DFT results

According to ωB97M-V//r2SCAN+rVV10 with a CCSD(T) cluster correction, the etch step (*Si)SiHF2 → *SiH + SiF2(g) (SiF2 leaving) on mono-H-terminated Si(111), one H per top-layer Si (1.15 nm² surface cell) (remark: not checked against measurements) has a reaction energy to the adsorbed products, before desorption of 1.52 eV. At the HSE06 on r2SCAN geometries level, a Zn atom (bonded to 3 O; to 4 O without the defect; 2.62 Å from the defect) at an O vacancy holding two H (charge +2; as one H on metal and a hydroxyl; the missing O was bonded to 2 Ga and 2 Zn; nearest metals Ga at 1.8 Å, Ga at 1.9 Å, Zn at 2.6 Å, Zn at 3.4 Å and Zn at 3.6 Å) in InGaZnO4 (amorphous, low density, 5.24 g/cm³) (remark: such values missed their lab check; a learned potential made the glass; includes a lasting rearrangement of the glass) shows an electric quadrupole interaction constant C_Q(⁶⁷Zn) of 54.6 MHz.